DFT results

Formula; Space group; Case; Functional; Remark; Ionization potential (IP) [eV]
CsMnBiCl6(11-20) surface; P312, trigonal; 3.4 Å film; DFT-PBEsol; -; 5.49
ZrRhAs(110) surface; F-43m, cubic; 4.3 Å film; DFT-HSE06; -; 4.09
Sb4SeTe5; P2/m, monoclinic; freestanding sheet, 1 layer; r2SCAN+D3(BJ); -; 5.01
RbAu2AsS4(001) surface; I222, orthorhombic; 8.6 Å film; vdW-DF-C09; -; 5.81
RaO; -; (11-20)-oriented slab, about 12 Å thick, with Ba for the outermost Ra; TASK; -; 1.55
zircon-type TbVO4(100) surface; -; 10.7 Å film; DFT-PBEsol; -; 5.03
MgZn2Se2Te(010) surface; Cm, monoclinic; 8.3 Å film; DFT-r2SCAN; -; 5.99
orthorhombic CaTiO3; Pnma; (001) surface, 5.3 Å film; DFT (LDA); -; 6.28
MgZn3Se3Te(11-20) surface; R3m, rhombohedral; 10.3 Å film; rMS-RPBEl; -; 5.41
Cd2HgSeTe2(010) surface; Cmc21, orthorhombic; 3.9 Å film; DFT-HSE06; -; 5.79
Ga2Si2O7(010) surface; P21/c, monoclinic; 9.4 Å film; DFT (LDA); -; 7.92
BaSr2CrF8; P-1; (110) surface, 3.5 Å film; PBEsol+SOC; -; 4.70
BaPtTe(11-20) surface; P63/mmc, hexagonal; 4.6 Å film; HSE12; -; 3.36
Sb2S2Te; R3m, rhombohedral; freestanding sheet, 2 layers; vdW-DF3-opt2; doubtful; 4.63
Rb2LiAlH6(110) surface; Fm-3m, cubic; 8.4 Å film; DFT-HSE06; -; 4.89
InGa3Al2P6; C2; (100) surface, 5.9 Å film; N12-SX; -; 5.94